- beta-Ga2O3 [#12], complex of a Mg-on-Ga substitution and a F-on-O substitution (MgGa–FO), charge +1, spin 1/2, on the O site with 3 Ga at a mean 1.91 Å and the Ga site with 6 O at a mean 2.00 Å, about C1 symmetry, nucleus: F with 1 Ga at 1.90 Å and 1 Mg at 2.11 Å, part of the defect, 3.1 Å from the atom with the most spin: PBEsol on HSE06 geometries (remark: in a test radical the isotropic part was over 25% off the all-electron value) ¹⁹F isotropic hyperfine interaction A_iso -3.43 MHz, anisotropic ¹⁹F hyperfine constant b (A∥ = a + 2b) 0.28 MHz
- monoclinic HfO2 [P21/c], F on O's site next to Zr on Hf's site, charge 0, spin 1/2, on the O site with 3 Hf at a mean 2.08 Å, about C1 symmetry, nucleus: F with 2 Hf at 2.10 to 2.25 Å and 1 Zr at 2.22 Å, part of the defect, 2.22 Å from the atom with the most spin: DD-PBE0 on HSE06 geometries ¹⁹F isotropic hyperfine interaction A_iso 14.4 MHz, anisotropic ¹⁹F hyperfine constant b (A∥ = a + 2b) 26.2 MHz, Voronoi atomic spin population ρ 0.052 electrons
- A-La2O3, complex of a Sr-on-La substitution and a F-on-O substitution (SrLa–FO), charge +1, spin 1/2, on the O site with 6 La at a mean 2.73 Å, about C1 symmetry, nucleus: F with 5 La at 2.79 to 2.83 Å, 1 Sr at 2.82 Å and 6 O at 3.05 to 3.18 Å, part of the defect, 3.98 Å from the atom with the most spin: PBEsol on HSE06 geometries (remark: a lower, rearranged state exists; in a test radical the isotropic part was over 25% off the all-electron value) ¹⁹F isotropic hyperfine interaction A_iso -0.46 MHz, anisotropic ¹⁹F hyperfine constant b (A∥ = a + 2b) 0.70 MHz
- wurtzite GaN [#186], complex of a F interstitial and a Mg-on-Ga substitution (F_i–Mg_Ga), charge -1, spin 1/2, about Cs symmetry, nucleus: F with 1 Mg at 1.85 Å, part of the defect, 2.18 Å from the atom with the most spin: PBEsol on HSE06 geometries (remark: in a test radical the isotropic part was over 25% off the all-electron value) ¹⁹F isotropic hyperfine interaction A_iso 194 MHz, anisotropic ¹⁹F hyperfine constant b (A∥ = a + 2b) 179 MHz
- alpha-quartz GeO2 [P3121], F on O's site next to interstitial H, charge +1, spin 1/2, about C1 symmetry, nucleus: F with 1 Ge at 1.72 Å, part of the defect, 3.08 Å from the atom with the most spin: DD-PBE0 on HSE06 geometries (remark: this charge is never the stable one) ¹⁹F isotropic hyperfine interaction A_iso 4.61 MHz, anisotropic ¹⁹F hyperfine constant b (A∥ = a + 2b) 1.30 MHz, Voronoi atomic spin population ρ 0.000 electrons
- cubic Y2O3 [#206], complex of a Zr-on-Y substitution and a F-on-O substitution (ZrY–FO), charge -1, spin 1/2, on the Y site with 6 O at a mean 2.28 Å, about C1 symmetry, nucleus: F with 3 Y at 2.27 to 2.38 Å, part of the defect, 2.31 Å from the atom with the most spin: r2SCAN on HSE06 geometries (remark: in a test radical the isotropic part was over 25% off the all-electron value) ¹⁹F isotropic hyperfine interaction A_iso 13.3 MHz, anisotropic ¹⁹F hyperfine constant b (A∥ = a + 2b) 2.57 MHz
- wurtzite ZnO, complex of a F-on-O substitution and an Ag-on-Zn substitution (FO–AgZn), charge +1, spin 1/2, about Cs symmetry, nucleus: F with 3 Zn at 2.08 to 2.11 Å, part of the defect, 2.58 Å from the atom with the most spin: DD-PBE0 on HSE06 geometries ¹⁹F isotropic hyperfine interaction A_iso -14.9 MHz, anisotropic ¹⁹F hyperfine constant b (A∥ = a + 2b) 2.42 MHz, Voronoi atomic spin population ρ -0.002 electrons
- Si2N2O [#36], complex of a F-on-O substitution and a F-on-O substitution (FO–FO), charge -1, spin 1/2, about Cs symmetry, nucleus: F with 2 Si at 1.91 to 1.92 Å, part of the defect, 1.91 Å from the atom with the most spin: r2SCAN on HSE06 geometries (remark: this charge is never the stable one; in a test radical the isotropic part was over 25% off the all-electron value) ¹⁹F isotropic hyperfine interaction A_iso 485 MHz, anisotropic ¹⁹F hyperfine constant b (A∥ = a + 2b) 145 MHz
- 4H-SiC [#186], complex of a F interstitial and a Si antisite on the C site (F_i–Si_C), 4H polytype, charge 0, spin 1/2, on the hexagonal site of C, about Cs symmetry, nucleus: F with 4 Si at 1.90 to 2.07 Å, part of the defect, 1.9 Å from the atom with the most spin: DD-PBE0 on HSE06 geometries (remark: this charge is never the stable one) ¹⁹F isotropic hyperfine interaction A_iso 317 MHz, anisotropic ¹⁹F hyperfine constant b (A∥ = a + 2b) 140 MHz, Voronoi atomic spin population ρ 0.072 electrons
- rutile SnO2 [P42/mnm], F on O's site next to In on Sn's site, charge +1, spin 1/2, about Cs symmetry, nucleus: F with 2 Sn at 2.16 to 2.17 Å and 1 In at 2.32 Å, part of the defect, 3.33 Å from the atom with the most spin: r2SCAN on HSE06 geometries (remark: in a test radical the isotropic part was over 25% off the all-electron value) ¹⁹F isotropic hyperfine interaction A_iso -4.43 MHz, anisotropic ¹⁹F hyperfine constant b (A∥ = a + 2b) 0.46 MHz
- HfSiO4 [I41/amd], F on O's site next to P on Si's site, charge -1, spin 1/2, about C1 symmetry, nucleus: F with 2 Hf at 2.06 to 2.21 Å and 1 O at 2.36 Å, part of the defect, 2.65 Å from the atom with the most spin: DD-PBE0 on HSE06 geometries (remark: this charge is never the stable one) ¹⁹F isotropic hyperfine interaction A_iso 185 MHz, anisotropic ¹⁹F hyperfine constant b (A∥ = a + 2b) 18.7 MHz, Voronoi atomic spin population ρ 0.030 electrons
- baddeleyite (ZrO2), complex of a F interstitial and a Nb-on-Zr substitution (F_i–Nb_Zr), charge +1, spin 1/2, about C1 symmetry, nucleus: F with 2 O at 2.11 to 2.36 Å and 3 Zr at 2.25 to 2.44 Å, part of the defect, 2.11 Å from the atom with the most spin: DD-PBE0 on HSE06 geometries (remark: a lower, rearranged state exists) ¹⁹F isotropic hyperfine interaction A_iso 300 MHz, anisotropic ¹⁹F hyperfine constant b (A∥ = a + 2b) 178 MHz, Voronoi atomic spin population ρ 0.090 electrons